Computed values

r2SCAN meta-GGA run on tetragonal ordered Ge0.2Si0.8C (I-4), (100) surface finished: E_surf = 3.31 J m-2
r2SCAN meta-GGA run on cubic Mg4Ir7Si6 (Im-3m), (321) surface finished: E_surf = 1.79 J m-2
r2SCAN meta-GGA run on Cu16Mg8RuSi7Se24S8 (Cm), (001) surface (remark: may be polar) finished: E_surf = 0.54 J m-2
r2SCAN meta-GGA run on orthorhombic LuCoC2 (Amm2), (211) surface, spin polarisation off finished: E_surf = 2.04 J m-2
r2SCAN meta-GGA run on tetragonal Ti2NiAg2 (I4/mmm), (001) surface finished: E_surf = 0.95 J m-2
r2SCAN+rVV10 run on rhombohedral BiSb3Te3 (R-3m), (0001) surface finished: E_surf = 0.16 J m-2
r2SCAN meta-GGA run on cubic LaAcAl2O6 (Fm-3m), (110) surface finished: E_surf = 1.55 J m-2
r2SCAN meta-GGA run on orthorhombic Cs2MgSn (Cmcm), (100) surface finished: E_surf = 0.17 J m-2
r2SCAN meta-GGA run on monoclinic Sc3C2 (C2/m), (20-1) surface finished: E_surf = 1.20 J m-2
DFT-LDA run on hexagonal LaNi5 (lanthanum pentanickel) (P6/mmm), (10-10) surface finished: E_surf = 2.11 J m-2
r2SCAN meta-GGA run on monoclinic B37N35 (Cm), (010) surface finished: E_surf = 6.11 J m-2
r2SCAN+rVV10 run on monoclinic LaBr2Cl (P21/m), (10-1) surface finished: E_surf = 0.26 J m-2